Calculated properties

Task: estimate the r2SCAN+rVV10 result for a single Zn adatom on the Os(0001) surface.
Answer: closest Os separation at the energetically most favourable adsorption site 2.55 Å, vertical distance above the outermost atom of the clean surface, at the minimum-energy site 1.97 Å, Bader charge at the most stable site 0.32 e, unsigned Hirshfeld spin moment of the adatom in its ground-state adsorption site 0.00 μB and hcp−fcc hollow-site energy difference -0.047 eV